Task: estimate the r²SCAN with HSE06 band edges result for a substitutional chlorine impurity at the oxygen site (Cl_O) in Li2Ti6O13 (lithium hexatitanate) [No. 12] (site 4i at 0.16 0 0.9) (remark: further charges may be stable).
Answer: zero-phonon line energy E_ZPL for capture of a hole by the defect with charge 0 3.88 eV, reorganization energy for hole capture by the q = 0 defect 0.71 eV, average vibrational quantum for hole capture by a center of charge 0 85 meV, lower-bound Huang-Rhys factor for capture of a hole by the defect with charge 0 8.3, classical energy barrier for hole capture by multiphonon emission at charge 0 3.57 eV and PL peak position for radiative hole capture by the 0 charge state 3.18 eV

Task: estimate the r²SCAN with HSE06 band edges result for HfNa2Si2O7 [No. 2].
Answer: p-type doping limit above the VBM 1.69 eV and EC − EF at the n-type dopability limit 1.43 eV

Task: estimate the r2SCAN meta-GGA result for B on C's site next to a vacancy of C in 4H-SiC [P63mc].
Answer: E(0/+1) - E_VBM 1.50 eV and E(-1/0) - E_VBM 1.69 eV

Task: estimate the r²SCAN with HSE06 band edges result for a boron-site vacancy (V_B) in β-boron oxide.
Answer: FWHM at 300 K of the luminescence from electron capture by a centre of charge -2 1.06 eV

Q: What does r2SCAN meta-GGA give for the (100) surface of Ba4PtTi2O10 [Cmce] (ending in half a plane of O over 2 O and Ba4PtTi2O4, from the bulk band edges)?
A: The ionization potential is 5.13 eV.

Q: What does HSE06 hybrid DFT give for the (001) Ca4SiN4 surface [No. 14] (outermost layer Ca, subsurface N, from the bulk band edges)?
A: The electron affinity is -0.20 eV.

Task: estimate the r2SCAN meta-GGA result for the (01-12) RuCa4O6 surface [No. 167] (outermost layer a half layer of Ca, subsurface O) (remark: The ionisation energy lies outside the usual range, so it may be wrong).
Answer: lowest empty surface level below the bottom of the conduction band 0.15 eV and mean in-plane tensile surface stress 1.5 N/m

Task: estimate the r²SCAN with HSE06 band edges result for chromium at an interstitial site (Cr_i) in GaN (gallium nitride) (in the growth that favours it most) (remark: further charges may be stable).
Answer: formation energy E_f of the defect with charge +3 for a Fermi level at the top of the valence band 0.40 eV, formation energy E_f of the defect with charge +2 for a Fermi level at the top of the valence band 2.02 eV and formation energy E_f of the defect with charge +1 for a Fermi level at the top of the valence band 4.40 eV

Q: What does r²SCAN+U give for the (11-1) surface of BaNi(SO4)2 [C2/m] (ending in half a plane of BaO2 over SO)?
A: The magnetization integrated within the sphere around each topmost Ni atom is 1.71 μB.

Task: estimate the r2SCAN meta-GGA result for one gadolinium and one yttrium atom with their lattice sites swapped in Y7GdO12 [No. 24] (charge: 0).
Answer: formation energy of a pair of neighbouring anti-site defects 0.00 eV

Task: estimate the r2SCAN meta-GGA result for the (10-1) HfY5N6 surface [No. 12] (outermost layer N, subsurface Y5HfN4).
Answer: mean in-plane tensile surface stress 2.6 N/m

Q: What does r²SCAN+rVV10 give for the (001) surface of AgCd2AlTe4 [I-42m] (ending in half a plane of Cd over 2 Te, from the bulk band edges)?
A: The electron affinity is 3.89 eV.

Q: What does r2SCAN meta-GGA give for the complex formed by a substitutional fluorine impurity at the oxygen site and a substitutional silicon impurity at the germanium site (F_O–Si_Ge) in quartz-type germanium dioxide?
A: The complex binding energy for (F_O-Si_Ge)^{•} from F_O^{•} + Si_Ge^{×} (> 0 is attractive) is 0.08 eV.

Q: What does r²SCAN+U give for the (110) MnSr2Si2O7 surface [No. 113] (outermost layer a half layer of Mn, subsurface 2 O)?
A: The energy of occupied surface states above the valence band maximum is 0.45 eV, the lowest empty surface level below the bottom of the conduction band is 0.19 eV and the mean in-plane tensile surface stress is 0.7 N/m.

Q: What does r2SCAN meta-GGA give for the (310) Al2InN3 surface [No. 36] (outermost layer InAlN2, subsurface Al, from the bulk band edges)?
A: The electron affinity is 3.24 eV.

Task: estimate the r²SCAN+rVV10 result for the (101) Zn2MgTe3 surface [No. 9] (outermost layer Zn2MgTe3, subsurface Zn2MgTe3, from the bulk band edges).
Answer: ionization potential 5.61 eV